| formula | space group | case | theory | remark | E_surf [J/m²] | experimental value |
|---|---|---|---|---|---|---|
| Hf2CN | P-3m1 | (10-10) surface, 5.5 Å film | SevenNet-0 (machine-learned potential) | - | 2.02 | - |
| ZrO₂ | Pnma | (010)-oriented surface, 6.8 Å thick film | SevenNet-0 (machine-learned potential) | - | 1.26 | ZrO2 (monoclinic, P21/c): mean surface energy = 3.4 J/m² (surface enthalpy, anhydrous surface, averaged over facets, calorimetry on nanoparticles) |
| In3Ga2 | I4/mmm | (100) surface, 6.9 Å film | DFT-PBE | - | 0.36 | - |
| ZnSnO₃ | C2/m | (001)-oriented surface, 12.0 Å thick film | MACE-MPA-0+D3(BJ) (machine-learned potential) | - | 0.88 | - |
| In3NPAs | Imm2 | (100) surface, 6.0 Å film | SevenNet-0 (machine-learned potential) | - | 0.48 | - |
| K₄PtNiH₄ | P4/mmm | (110)-oriented surface, 8.5 Å thick film | DFT-PBEsol | - | 0.24 | - |
| TiAl4 | Immm | (001) surface, 21.1 Å film | PET-OMat-S (machine-learned potential) | - | 1.45 | - |
| TiWSi₄ | Amm2 | (010)-oriented surface, 5.0 Å thick film | DFT-PBEsol | - | 2.13 | - |
| HfTiO₄ | C2/m | (100)-oriented surface, 15.1 Å thick film | RPBE | doubtful: it includes the strain energy of another functional's geometry | 0.75 | - |
| Ca₂PbO₄ | Pbam | (010)-oriented surface, 4.9 Å thick film | DFT-PBE | doubtful: it includes the strain energy of another functional's geometry | 1.21 | - |
| Ag₂Cd | Immm | (001)-oriented surface, 18.0 Å thick film | DFT-PBE | - | 0.85 | - |
| SrCd₂As₂ | P3̄m1 | (101̄1)-oriented surface, 3.4 Å thick film | DFT-PBEsol | - | 0.53 | - |
| IrNiGeSi | Pmn2₁ | (100)-oriented surface, 7.1 Å thick film | WC | doubtful: it includes the strain energy of another functional's geometry | 2.00 | - |
| SnO₂ | P3₂21 | (0001)-oriented surface, 8.5 Å thick film | DFT-PBEsol | doubtful: it includes the strain energy of another functional's geometry | 0.32 | - |
| YNi₂Si₂ | I4/mmm | (100)-oriented surface, 5.9 Å thick film | MACE-MPA-0 (machine-learned potential) | - | 1.68 | - |
| Ru₂GeSi | P4/mmm | (110)-oriented surface, 6.3 Å thick film | WC | doubtful: it includes the strain energy of another functional's geometry | 1.70 | - |
| ScNbCo2Sb2 | R3m | (11-20) surface, 8.3 Å film | MACE-MPA-0 (machine-learned potential) | - | 1.50 | - |
| rock-salt ZnO | Fm-3m | (001) surface, 6.4 Å film | MS2 | doubtful: it includes the strain energy of another functional's geometry | 0.78 | - |
| NiAs-type TiAs | P6₃/mmc | (112̄0)-oriented surface, 5.4 Å thick film | DFT-PBE | doubtful: it includes the strain energy of another functional's geometry | 1.48 | - |
| TiSi | Cmmm | (100)-oriented surface, 10.9 Å thick film | DFT-PBE | doubtful: it includes the strain energy of another functional's geometry | 1.45 | - |
| Ta₂NbC₃ | I4/mmm | (001)-oriented surface, 20.0 Å thick film | DFT-PBE | doubtful: it includes the strain energy of another functional's geometry | 1.34 | - |
| InAlGa₂S₆ | Cm | (010)-oriented surface, 7.4 Å thick film | PW91 | doubtful: it includes the strain energy of another functional's geometry | 0.45 | - |
| VMoN₂ | P3̄m1 | (101̄0)-oriented surface, 4.9 Å thick film | DFT-PBE | - | 1.96 | - |
| BaPbSn2O6 | I-42m | (100) surface, 8.8 Å film | PET-OMat-S (machine-learned potential) | - | 0.91 | - |
| HfZrO₄ | P2₁/m | (001)-oriented surface, 7.1 Å thick film | SevenNet-l3i5 (machine-learned potential) | doubtful: the cells may differ in a second way, such as a distortion that only some of them made, so their differences needn't come from the stated change | 0.95 | - |
| MgZn₄S₅ | R3m | (112̄0)-oriented surface, 7.8 Å thick film | PET-OMat-S (machine-learned potential) | - | 0.41 | - |
| Ga2AsCl | Pmn21 | (100) surface, 8.0 Å film | PET-OMAD-S (machine-learned potential) | - | 0.20 | - |
| Pb₃SSeTe | P3m1 | (112̄0)-oriented surface, 8.9 Å thick film | DFT (r2SCAN) | doubtful: it includes the strain energy of another functional's geometry | 0.29 | - |
| stishovite (SiO2) | P42/mnm | (110) surface, 12.0 Å film | DFT (r2SCAN) | - | 1.37 | SiO2 (phase not stated): mean surface energy = 0.287 J/m² |
| BaRh₂AsP | I4mm | (100)-oriented surface, 5.9 Å thick film | PET-MAD-S 1.6 (machine-learned potential) | - | 1.09 | - |
| C54 TiSi2 | Fddd | (001) surface, 4.2 Å film | PW91 | doubtful: it includes the strain energy of another functional's geometry | 1.76 | - |
| InGaZnO₄ | R3m | (112̄0)-oriented surface, 8.3 Å thick film | DFT-PBE | doubtful: it includes the strain energy of another functional's geometry | 0.95 | - |